Task: estimate the CCSD(T)//ωB97X-D3(BJ) result for the dissociative attachment process e + TaHCl4 → Cl⁻ + TaHCl3 in the gas phase (remark: not checked against measurements).
Answer: minimum energy thermochemically required for the reaction at 0 K 0.43 eV

Task: estimate the r2SCAN+rVV10 result for AlMe2(OiPr) adsorbed on fluorinated wurtzite ZnO(10-10), with 11.9 F per nm² (undissociated, 0.75 molecules/nm²) (remark: the surface is metastable, as it has a lower form; at best metastable, as a reacted form is lower in r2SCAN+rVV10; a bond of the surface opens).
Answer: shortest bond length between an O atom of the adsorbate and an Zn atom of the surface 2.07 Å, shortest bond length between an Al atom of the adsorbate and an F atom of the surface 1.78 Å, largest change in Al-O bond length on adsorption 0.201 Å and largest change in C-O bond length on adsorption 0.064 Å

Task: estimate the HSE06 (partly with r2SCAN force constants) + T-matrix and Boltzmann transport result for chlorine at an interstitial site (Cl_i) in carbon in Fd-3m (defect charge +1, concentration 1e20 cm⁻³, carrier-phonon scattering not included) (remark: the same calculation in r2SCAN missed its lab check on dopants that give free carriers; from a small supercell, whose images affect the defect strongly).
Answer: mean phonon scattering rate at 4 THz due solely to defect-induced IFC changes 0.55 ns⁻¹, mean phonon scattering rate at 6 THz due solely to defect-induced IFC changes 3.6 ns⁻¹, mean phonon scattering rate at 8 THz due solely to defect-induced IFC changes 18 ns⁻¹, mean phonon scattering rate at 12 THz due solely to defect-induced IFC changes 150 ns⁻¹, mean phonon scattering rate at 16 THz due solely to defect-induced IFC changes 120 ns⁻¹ and mean phonon scattering rate at 24 THz due solely to defect-induced IFC changes 160 ns⁻¹

Q: What does LAK on r2SCAN geometries give for Sn-doped β-Ga2O3 (C2/m, 1.67% of Ga sites substituted, 6.3×10²⁰ cm⁻³) (neutral dopants periodically arranged on Cs sites with 6-fold oxygen coordination, undoped lattice constants from r2SCAN, SOC omitted) (remark: not checked against measurements)?
A: The free electrons per dopant is 1.

Q: What does r2SCAN meta-GGA give for an arsenic atom occupying an oxygen lattice site (As_O) in c-indium(III) oxide (charge +1, atom: In with 4 O at 2.08 to 2.18 Å and 1 As at 2.40 Å, 2.4 Å from the defect)?
A: The QTAIM atomic charge of In in the ground state is 1.62 e and the change in In Bader charge relative to the perfect crystal is -0.31 e.

Task: estimate the rev-vdW-DF2 result for splitting of BH2OC(CH3)(CHC(CH3)(O))* on Ru(10-15) into co-product adsorbates acetylacetonate (acac*) and BH2* (acac: acetylacetonate) (remark: this method missed its lab check).
Answer: activation energy (Ea) relative to the adsorbed reactant state 0.72 eV and apparent activation energy relative to the gas-phase reactant -2.41 eV

Q: What does ωB97M-V/SMD//B3LYP-D4 give for the third transition state in the aqueous cleavage of the Ti-O bond of Ti(OH)3-OSi(OH)3 (a cluster model of a silicate of Ti) by HF (3 further explicit waters, etchant at 1 mol/L, a path on which the metal first binds the new group; at this point: Ti-O breaks)?
A: The Ti–O(leaving group) Wiberg bond index is 0.07, the charge of the central Ti in Knizia's intrinsic atomic orbital scheme is 1.58 e and the IAO partial charge of the leaving oxygen atom is -0.91 e.

Task: estimate the r2SCAN meta-GGA result for S on Os's site at the I2 stacking fault on (0001) in Os in P63/mmc.
Answer: sulfur Bader net charge at the nearest site to the fault plane -0.43 e, nearest-neighbour distance of S at the site closest to the fault plane 2.335 Å, Bader charge of S far from the fault -0.41 e, nearest-neighbor distance of S far from the fault 2.307 Å and relaxation volume at a bulk-like site far from the fault plane 2.5 Å3